compound, symmetry, case, method, remark, formation energy E_f [eV]
Ni4CuAl5, "P4/m, No. 83", "neutral Ni vacancy defect (Vac_Ni), 30-atom cell, from the pure elements", PET-OMat-S (machine-learned potential), -, 1.04
ordered Zr0.5Ti0.5Si0.75Ge0.25, "P1, No. 1", "neutral Si antisite on the Ge site (Si_Ge), 32-atom cell, from the pure elements", DFT (r2SCAN), doubtful: it includes the strain energy of another functional's geometry, -0.30
ordered ScGa0.5Al0.5O3, "R3, No. 146", "neutral Al vacancy defect (Vac_Al), 40-atom cell, from the pure elements", DFT (PBEsol), -, 12.53
Mg4S2SeTe, P3m1, "neutral F interstitial, 32-atom cell, from the pure elements", DFT (PBE), -, -3.53
In5AlN6, P3m1, "neutral Al interstitial, 36-atom cell, from the pure elements", DFT (PBEsol), doubtful, 2.48
Ta6SnPb, "Pm-3, No. 200", "neutral Ta antisite on the Sn site (Ta_Sn), 32-atom cell, from the pure elements", LAK, doubtful: it includes the strain energy of another functional's geometry, -0.62
beta-MoB2, R-3m, "neutral B vacancy (site 1 of 2), 24-atom cell, Mo-rich", SevenNet-l3i5 (machine-learned potential), -, 1.24
ordered Ga0.75Al0.25P0.75As0.25, "R3m, No. 160", "neutral As vacancy defect (Vac_As), 32-atom cell, from the pure elements", DFT (PBEsol), -, 3.05
Ag5Pb2O6, P-31m, "neutral Pb-on-Ag antisite (3-fold site), 26-atom cell, from the pure elements", DFT (r2SCAN), -, -0.44
CsMnCl3, "R3m, No. 160", "neutral Mn vacancy defect (Vac_Mn) (site 3 of 3), 30-atom cell, from the pure elements", PET-OMat-S (machine-learned potential), -, 2.35
NbSi2, "P3212, No. 153", "neutral interstitial H atom (H_i), 27-atom cell, Nb-rich", DFT (PBEsol), -, 0.56
TiNiSi4, "R-3m, No. 166", "neutral Si vacancy defect (Vac_Si) (10-fold site), 24-atom cell, from the pure elements", DFT (PBEsol), -, 1.45
BiInAsSb, "R3m, No. 160", "neutral Bi antisite on the As site (Bi_As), 28-atom cell, from the pure elements", MACE-MPA-0 (machine-learned potential), -, 0.03
orthorhombic As, -, "neutral As vacancy (Vac_As), 24-atom cell, from the pure elements", PBE+D3(BJ), -, 1.48
ordered Sc0.25In0.25Al0.5N, "P3m1, No. 156", "neutral Al vacancy defect (Vac_Al) (site 2 of 2), 32-atom cell, from the pure elements", MACE-MPA-0 (machine-learned potential), -, 7.84
ζ′-Au5Sn, -, "neutral Au vacancy defect (Vac_Au) (next to 10 Au and 2 Sn), 24-atom cell, Sn-rich", DFT (PBEsol), doubtful, 0.45
ScAl2N3, "P3m1, No. 156", "neutral Sc vacancy defect (Vac_Sc), 24-atom cell, from the pure elements", PET-OMat-S (machine-learned potential), -, 8.95
ordered YTa0.5Nb0.5O4, "C2, No. 5", "neutral Y vacancy defect (Vac_Y) (site 2 of 2), 24-atom cell, from the pure elements", DFT (PBEsol), -, 15.12
Zr3CN, "R3c, No. 161", "neutral C antisite on the N site (C_N), 30-atom cell, from the pure elements", DFT (PBE), -, 1.86
Si6C5Ge, P1, "neutral Ge-on-C antisite (site 2 of 5), 24-atom cell, from the pure elements", PBE+D3(BJ), doubtful: it includes the strain energy of another functional's geometry, 3.48
TiSnS4, "P-3m1, No. 164", "neutral S antisite on the Sn site (S_Sn), 24-atom cell, from the pure elements", PBE+D3(BJ), -, 2.47
ScTaInC, P63mc, "neutral Sc vacancy, under +0.8% of biaxial strain in the (0001) plane, 32-atom cell, from the pure elements", PET-MAD-S 1.6 (machine-learned potential), -, 4.06
Ta2NbVN4, "Cm, No. 8", "neutral vanadium antisite on the Ta site (site 1 of 2), 24-atom cell, from the pure elements", DFT (LDA), doubtful: it includes the strain energy of another functional's geometry, 0.60
MoSSe, P-6m2, "neutral Se-on-Mo antisite (next to 6 Se), 24-atom cell, from the pure elements", vdW-DF2, doubtful: it includes the strain energy of another functional's geometry, 6.18
Al4HfZrC5, "R3m, No. 160", "neutral Al vacancy defect (Vac_Al) (site 1 of 4), 33-atom cell, from the pure elements", PET-OMat-S (machine-learned potential), -, 5.18
ordered Cd0.2Zn0.8O, "Cm, No. 8", "neutral O vacancy defect (Vac_O) (site 3 of 5), 30-atom cell, from the pure elements", DFT (PBEsol), doubtful: it includes the strain energy of another functional's geometry, 3.25
CdHgZnS3, "P3m1, No. 156", "neutral Hg antisite on the Zn site (Hg_Zn), under +2% of biaxial strain in the (0001) plane (on the ordered crystal's own axes), 24-atom cell, from the pure elements", WC, doubtful: it includes the strain energy of another functional's geometry, 0.71
ordered Ge0.7Si0.3, "Cm, No. 8", "neutral Ge antisite on the Si site (Ge_Si) (site 2 of 3), 30-atom cell, Si-rich", DFT (PBE), doubtful: it includes the strain energy of another functional's geometry, -0.04
ordered Ge1.5Si1.5N4, "Imm2, No. 44", "neutral Ge vacancy defect (Vac_Ge) (4-fold site), 28-atom cell, from the pure elements", DFT (r2SCAN), "doubtful: the cell, or its vacuum, may be too small for this result", 8.17
β-K2CO3, "C2/c, No. 15", "neutral C vacancy defect (Vac_C), 36-atom cell, from the pure elements", MACE-MPA-0 (machine-learned potential), -, 6.86
ordered Ge0.5Si2.5N4, "I-4, No. 82", "neutral N vacancy defect (Vac_N) (next to 3 Si), 28-atom cell, from the pure elements", revPBE, doubtful: it includes the strain energy of another functional's geometry, 4.87
ordered Hf0.75Zr0.25N, "Cmmm, No. 65", "neutral Zr vacancy defect (Vac_Zr), 32-atom cell, from the pure elements", MACE-MPA-0 (machine-learned potential), -, 2.09